Calculated properties

Mn3Ga4 intermetallic [R-3m], Ga(Mn)^0 defect (11-fold site), simulation box of 28 atoms | GGA-PBEsol | DOS near E_F (about ±0.4 eV): 0.598 states/eV per atom | near-E_F spin polarization: -43.93 % | cell spin magnetic moment: 24.29 Bohr magnetons | maximum spin magnetic moment on a single atom: 2.405 Bohr magnetons
brownmillerite Sr2In2O5, Zr(In) defect (6-fold site), substitution level 1/8 | r²SCAN | calculated largest E_g near the Fermi energy: 2.218 eV | calculated energy gap between occupied and unoccupied states: 0.000 eV
Cs2Sr2PAs [P4mm], Si substituting for As, 12.5% Si | HSE | calculated largest E_g near the Fermi energy: 0.941 eV | calculated energy gap between occupied and unoccupied states: 0.941 eV | cell spin magnetic moment: 1 Bohr magnetons
Cu2NiIn [Cmcm] | SevenNet-l3i5 (machine-learned potential) | G_H: 31.35 GPa | E_VRH: 86.85 GPa | ω_max(Γ) of the simulation cell: 228.7 1/cm | mixing enthalpy with respect to P63/mmc Cu3In and P63/mmc Ni3In: -16.39 meV per atom | ν_H: 0.385 | speed of sound (longitudinal, polycrystalline): 4.300 km s⁻¹